Simulation summary

rhombohedral Ag2Ta4O11 (R-3c) / r²SCAN / shear modulus 46 GPa / Young's modulus 128 GPa
trigonal CaAl2Si2 (P-3m1), (0001) face / r²SCAN / surface energy 0.9 J/m2
Zr2Ru5SiB2 (P4/mbm), (310) surface / r²SCAN / surface energy 2.8 J/m2
Cr2Ru (Fd-3m), (311) surface / r²SCAN / work function 3.9 eV
Fe2Co2Al (I4/mmm), (105) surface, slab: large / RPBE / adsorption energy of O by RPBE -0.599 eV
orthorhombic Ca3Zr2O7 (Cmcm) / r²SCAN+rVV10 / energy of formation -3.5 eV/atom
Ca4Te3S (P4/mmm) / r²SCAN+rVV10 / energy of formation -2.0 eV/atom
Hg4CdTeS4 (I-4m2) / r²SCAN+rVV10 / share of the equilibrium shape on {001} 36.4 %